{"formula": "PbZnS2", "sg": "P-4m2", "xc": "DFT (PBEsol)", "remark": "doubtful: the cell is unstable against strain in DFT", "elastic stiffness coefficient c11 [GPa]": 70.38, "elastic stiffness coefficient c12 [GPa]": 30.93, "elastic stiffness coefficient c13 [GPa]": 50.60, "elastic stiffness coefficient c33 [GPa]": 87.58, "elastic stiffness coefficient c44 [GPa]": -35.63}